Simulation summary

Task: estimate the transition-state theory on rev-vdW-DF2//r2SCAN+rVV10 result for the reaction N-H* + Hf(NMe2)4 → N-Hf(NMe2)3* + HNMe2 (Hf(NMe2)4 = tetrakis(dimethylamido)hafnium) on β-Si₃N₄(0001) slab carrying 6.0 OH and 6.0 NH surface groups per nm² (supercell area 1.50 nm², p_gas = 10 Pa) (remark: this method missed its lab check on sticking probabilities; an upper limit; from a constrained structure, not a true saddle; other bonds change too; the final products' energy is unknown; the product isn't quite the equation's; the slab has a lower form; with estimated vibrations).
Answer: log10(net TOF / s⁻¹) at 150 °C, without competing reactions -1.9, log10(net TOF / s⁻¹) at 250 °C, without competing reactions -2.1, log10(net TOF / s⁻¹) at 350 °C, without competing reactions -2.2 and log10(net TOF / s⁻¹) at 450 °C, without competing reactions -2.2

Q: What does transition-state theory on rev-vdW-DF2//r2SCAN+rVV10 give for the reaction O-H* + hexyne → O-(hexyne·H)* (hexyne = 3-hexyne) on methylated a-SiO₂ (SiOCH model) with 2.8 Si-CH₃ and 1.4 OH per nm² (supercell area 1.45 nm², p_gas = 10 Pa) (remark: this method missed its lab check on sticking probabilities; one patch of a glass that a learned potential made; the slab may have a lower form)?
A: The log10(net TOF / s⁻¹) at 150 °C, without competing reactions is -14.5, the log10(net TOF / s⁻¹) at 250 °C, without competing reactions is -11.9, the log10(net TOF / s⁻¹) at 350 °C, without competing reactions is -10.2 and the log10(net TOF / s⁻¹) at 450 °C, without competing reactions is -8.8.

Q: What does transition-state theory on r2SCAN+rVV10 give for the reaction [C5H7O2]* + MoCl5 → Cl* + [C5H7O2]MoCl4* at a full inhibitor layer of acetylacetone (enol) (bound by Hacac → C5H7O2* + ½ H2; 2.7 per nm²) on bare Co(0001) (1.47 nm² cell, gas at 10 Pa) (remark: not checked against measurements; each molecule is taken to wait as the bound ion; from a constrained structure, not a true saddle; the adsorbed precursor is ionized, so this holds only at about one per cell; the product can fall back, so it assumes a further step that takes 1 s; the rate leaves out the wait in a deeper state, so may be far too fast; the top may be a constrained point on the way into the layer; with estimated vibrations)?
A: The log10(net TOF / s⁻¹) at 250 °C, without competing reactions is -3.9, the log10(net TOF / s⁻¹) at 400 °C, without competing reactions is -2.8 and the log10(net TOF / s⁻¹) at 550 °C, without competing reactions is -3.4.

Task: estimate the transition-state theory on ωB97M-V//r2SCAN+rVV10 result for the reaction C4H12NOSi* + H2 → C4H13NOSi + H* at a full inhibitor layer of bis(dimethylamino)dimethylsilane (bound by SiMe2(NMe2)2 + H* → SiC4H12N* + C2H7N; 1.7 per nm²) on OH-terminated amorphous HfO₂ (6.7 OH nm⁻²) (supercell area 1.19 nm², p_gas = 10 Pa) (remark: r2SCAN+rVV10 missed its lab check on layers' densities and losses; one patch of a glass that a learned potential made).
Answer: log10(net TOF / s⁻¹) at 150 °C, without competing reactions -20.3, log10(net TOF / s⁻¹) at 250 °C, without competing reactions -14.8, log10(net TOF / s⁻¹) at 350 °C, without competing reactions -11.2 and log10(net TOF / s⁻¹) at 450 °C, without competing reactions -8.8

Q: What does transition-state theory on optB88-vdW//r2SCAN+rVV10 give for the reaction Ti(NMe2)4 → Ti(NMe2)3* + NMe2* (Ti(NMe2)4 = tetrakis(dimethylamido)titanium) on bare Cu(111) (0.88 nm² cell, gas at 10 Pa) (remark: r2SCAN+rVV10 missed its lab check on sticking probabilities; crowded by its periodic images; the product can fall back, so it assumes a further step that takes 1 s)?
A: The log10(net TOF / s⁻¹) at 150 °C, without competing reactions is -5.1, the log10(net TOF / s⁻¹) at 250 °C, without competing reactions is -7.4, the log10(net TOF / s⁻¹) at 350 °C, without competing reactions is -8.9 and the log10(net TOF / s⁻¹) at 450 °C, without competing reactions is -10.0.

Q: What does transition-state theory on ωB97M-V//r2SCAN+rVV10 give for the reaction O-H* + ZnEt2 → O-ZnEt* + C2H6 (ZnEt2 = diethylzinc) on OH-terminated amorphous Al₂O₃ (7.2 OH nm⁻²) (supercell area 1.11 nm², p_gas = 10 Pa) (remark: r2SCAN+rVV10 missed its lab check on sticking probabilities; one patch of a glass that a learned potential made; the slab has a lower form)?
A: The log10(net TOF / s⁻¹) at 150 °C, without competing reactions is 4.3, the log10(net TOF / s⁻¹) at 250 °C, without competing reactions is 4.1, the log10(net TOF / s⁻¹) at 350 °C, without competing reactions is 3.5 and the log10(net TOF / s⁻¹) at 450 °C, without competing reactions is 2.9.

Task: estimate the transition-state theory on r2SCAN+rVV10 result for the reaction [C5H4N]* + Mo(NtBu)2(NMe2)2 → NMe2* + [C5H4N]Mo(NtBu)2(NMe2)* (Mo(NtBu)2(NMe2)2 = bis(tert-butylimido)bis(dimethylamido)molybdenum) at a full inhibitor layer of pyridine (bound by pyridine → C5H4N* + ½ H2; 4.7 per nm²) on bare W(110) (1.48 nm² cell, gas at 10 Pa) (remark: not checked against measurements; from a constrained structure, not a true saddle; the final products' energy is unknown; with estimated vibrations).
Answer: log10(net TOF / s⁻¹) at 150 °C, without competing reactions -58.5, log10(net TOF / s⁻¹) at 250 °C, without competing reactions -48.6 and log10(net TOF / s⁻¹) at 350 °C, without competing reactions -41.9

Q: What does transition-state theory on ωB97M-V//r2SCAN+rVV10 give for the reaction O-H* + Hf(NMe2)4 → O-Hf(NMe2)3* + HNMe2 (Hf(NMe2)4 = tetrakis(dimethylamido)hafnium) at a full inhibitor layer of butanethiol (bound by BuSH + OH* → C4H9S* + H2O; 3.0 per nm²), less one molecule per cell, on hydroxylated m-ZrO₂(1̄11) with 4.5 bridging OH/nm² (supercell area 1.33 nm², p_gas = 10 Pa) (remark: not checked against measurements; an unconfirmed saddle; the separated products may be too high; with estimated vibrations)?
A: The log10(net TOF / s⁻¹) at 150 °C, without competing reactions is 4.1, the log10(net TOF / s⁻¹) at 250 °C, without competing reactions is 2.9 and the log10(net TOF / s⁻¹) at 350 °C, without competing reactions is 1.2.

Task: estimate the transition-state theory on ωB97M-V//r2SCAN+rVV10 result for the reaction [C2H5O]* + Ru(EtCp)2 → EtCp* + [C2H5O]Ru(EtCp) (Ru(EtCp)2 = bis(ethylcyclopentadienyl)ruthenium) at a full inhibitor layer of ethanol (bound by EtOH + OH* → C2H5O* + H2O; 4.7 per nm²), less one molecule per cell, on OH-terminated amorphous Ta₂O₅ (4.7 OH nm⁻²) (supercell area 1.27 nm², p_gas = 10 Pa) (remark: not checked against measurements; no saddle was found; one patch of a glass that a learned potential made; the products lie above the transition state; the slab has a lower form; with estimated vibrations).
Answer: log10(net TOF / s⁻¹) at 150 °C, without competing reactions -27.8, log10(net TOF / s⁻¹) at 250 °C, without competing reactions -21.8 and log10(net TOF / s⁻¹) at 350 °C, without competing reactions -17.8

Q: What does transition-state theory on HSE06-D3(BJ)//r2SCAN+rVV10 give for the reaction Ru(EtCp)2 → Ru(EtCp)* + EtCp* (Ru(EtCp)2 = bis(ethylcyclopentadienyl)ruthenium) on wurtzite CoO(0001) with 5.7 bridging OH per nm² (a model of cobalt's native oxide) (1.40 nm² cell, gas at 10 Pa) (remark: r2SCAN+rVV10 missed its lab check on sticking probabilities; a lower path may exist; the product can fall back, so it assumes a further step that takes 1 s; the saddle covers only part of the step; with estimated vibrations)?
A: The log10(net TOF / s⁻¹) at 150 °C, without competing reactions is -27.8, the log10(net TOF / s⁻¹) at 250 °C, without competing reactions is -25.2, the log10(net TOF / s⁻¹) at 350 °C, without competing reactions is -23.4 and the log10(net TOF / s⁻¹) at 450 °C, without competing reactions is -22.1.

Task: estimate the transition-state theory on rev-vdW-DF2//r2SCAN+rVV10 result for the reaction [C2H3O2]* + Ta(NMe2)5 → NMe2* + [C2H3O2]Ta(NMe2)4* (Ta(NMe2)5 = pentakis(dimethylamido)tantalum) at a full inhibitor layer of acetic acid (bound by AcOH → C2H3O2* + ½ H2; 7.6 per nm²) on Ru(0001) (clean surface) (supercell area 1.57 nm², p_gas = 10 Pa) (remark: not checked against measurements; a surface atom is drawn up, over an unknown barrier; from a constrained structure, not a true saddle; the final products' energy is unknown; with estimated vibrations).
Answer: log10(net TOF / s⁻¹) at 150 °C, without competing reactions -86.8, log10(net TOF / s⁻¹) at 250 °C, without competing reactions -71.5 and log10(net TOF / s⁻¹) at 350 °C, without competing reactions -61.0

Q: What does transition-state theory on rev-vdW-DF2//r2SCAN+rVV10 give for the reaction O-H* + butanal → O-(butanal·H)* on O-terminated TiN(111) with 1 ML O on the sites of the next N layer and H on 1/3 of the O atoms (supercell area 0.93 nm², p_gas = 10 Pa) (remark: this method missed its lab check on sticking probabilities; the product can fall back, so it assumes a further step that takes 1 s)?
A: The log10(net TOF / s⁻¹) at 150 °C, without competing reactions is -7.9, the log10(net TOF / s⁻¹) at 250 °C, without competing reactions is -9.2, the log10(net TOF / s⁻¹) at 350 °C, without competing reactions is -10.1 and the log10(net TOF / s⁻¹) at 450 °C, without competing reactions is -10.8.

Q: What does transition-state theory on optB88-vdW//r2SCAN+rVV10 give for the reaction MoO2Cl2 → MoO2Cl* + Cl* at a full inhibitor layer of 1-hexyne (bound by BuCCH → C6H9* + ½ H2; 5.9 per nm²), less one molecule per cell, on Mo(110) (clean surface) (supercell area 1.54 nm², p_gas = 10 Pa) (remark: not checked against measurements; from a constrained structure, not a true saddle; the rate leaves out the wait in a deeper state, so may be far too fast; the top may be a constrained point on the way into the layer; with estimated vibrations)?
A: The log10(net TOF / s⁻¹) at 250 °C, without competing reactions is 0.3, the log10(net TOF / s⁻¹) at 400 °C, without competing reactions is 0.1 and the log10(net TOF / s⁻¹) at 550 °C, without competing reactions is 0.1.

Q: What does transition-state theory on ωB97M-V//r2SCAN+rVV10 give for the reaction O-H* + SiMe3(NMe2) → O-SiMe3* + HNMe2 (SiMe3(NMe2) = (dimethylamino)trimethylsilane) on amorphous WO3 with 4.1 OH per nm² (a model of tungsten's native oxide) (1.46 nm² cell, gas at 10 Pa) (remark: r2SCAN+rVV10 missed its lab check on sticking probabilities; a higher saddle may lie on the way; a lower path may exist; no saddle was found; one patch of a glass that a learned potential made; with estimated vibrations)?
A: The log10(net TOF / s⁻¹) at 150 °C, without competing reactions is 4.4, the log10(net TOF / s⁻¹) at 250 °C, without competing reactions is 4.3, the log10(net TOF / s⁻¹) at 350 °C, without competing reactions is 4.2 and the log10(net TOF / s⁻¹) at 450 °C, without competing reactions is 3.9.

Q: What does transition-state theory on optB88-vdW//r2SCAN+rVV10 give for the reaction O-H* + MoO2Cl2 → O-MoO2Cl* + HCl on OH-terminated amorphous TiO₂ (4.1 OH nm⁻²) (supercell area 1.46 nm², p_gas = 10 Pa) (remark: r2SCAN+rVV10 missed its lab check on sticking probabilities; a higher saddle may lie on the way; one patch of a glass that a learned potential made)?
A: The log10(net TOF / s⁻¹) at 150 °C, without competing reactions is 4.3, the log10(net TOF / s⁻¹) at 250 °C, without competing reactions is 4.2, the log10(net TOF / s⁻¹) at 350 °C, without competing reactions is 4.2 and the log10(net TOF / s⁻¹) at 450 °C, without competing reactions is 4.0.

Task: estimate the transition-state theory on optB88-vdW//r2SCAN+rVV10 result for the reaction Hacac → C5H7O2* + H* (by C-H scission, with further changes of bonds; Hacac = acetylacetone (enol)) on clean (001) surface of C54-TiSi₂ (supercell area 1.57 nm², p_gas = 10 Pa) (remark: r2SCAN+rVV10 missed its lab check on sticking probabilities; assumes that the H is carried off; other bonds change too; the slab has a lower form; with estimated vibrations).
Answer: log10(net TOF / s⁻¹) at 150 °C, without competing reactions -3.8, log10(net TOF / s⁻¹) at 250 °C, without competing reactions -0.8, log10(net TOF / s⁻¹) at 350 °C, without competing reactions 1.2 and log10(net TOF / s⁻¹) at 450 °C, without competing reactions 2.7